DFT results

compound  system  method  remark  result
HCl-modified (0.7 nm⁻²) reconstructed a-SiO2 surface with free OH  recoil ejection of Cl from the surface, Cl atom 0.33 Å below the topmost atom, with 1 Cl-Si bond to the surface, 6.906 eV recoil along the outward surface normal, 1.45 nm² cell, 0 K, single trajectory  r2SCAN molecular dynamics  a learned potential made the glass  upward displacement of the Cl atom at 104.74 fs 3.52 Å
HCl-modified a-InGaZnO4 (0.9 HCl per nm² added to the bare surface)  recoil ejection of Cl from the surface, single trajectory, topmost Cl bonded to 2 Zn atoms of the slab and given 4.865 eV of kinetic energy along the outward normal, 1.16 nm² supercell, T = 0 K  r2SCAN molecular dynamics  the fragment may still share charge with the slab where its flight was stopped; a learned potential made the glass  upward displacement of the Cl atom at 10.3 fs 0.52 Å; upward displacement of the Cl atom at 22.3 fs 1.05 Å; upward displacement of the Cl atom at 34.3 fs 1.51 Å; upward displacement of the Cl atom at 50.8 fs 2.04 Å; upward displacement of the Cl atom at 68.8 fs 2.52 Å; upward displacement of the Cl atom at 89.8 fs 3.03 Å